DFT results

Formula	System	Method	Remark	Number of contacts per unit area between film O and electrode Cr atoms [per nm²]	Minimum distance between O in the film and Cr in the electrode [Å]	⟨d⟩ of O(film)–Cr(electrode) contacts [Å]	Number of contacts per unit area between film Ti and electrode Cr atoms [per nm²]	Minimum distance between Ti in the film and Cr in the electrode [Å]	⟨d⟩ of Ti(film)–Cr(electrode) contacts [Å]
tetragonal (P4mm) BaTiO3(001) sandwiched between short-circuited Cr(001) electrodes	16 cation planes thick, ending in TiO2 below and BaO above, bcc Cr strained to fit the film, single domain, polarized away from the top interface, at the interface that the polarization points toward	r²SCAN+rVV10	not checked against measurements; an interface reacted	12.7	1.88	1.88	31.8	2.68	2.76
tetragonal (P4mm) PbTiO3(001) sandwiched between short-circuited Cr(001) electrodes	17 cation planes thick, ending in TiO2, bcc Cr strained to fit the film, abrupt single-domain model, at the interface that the polarization points away from	r²SCAN+rVV10	not checked against measurements	13.3	1.87	1.87	33.2	2.93	3.05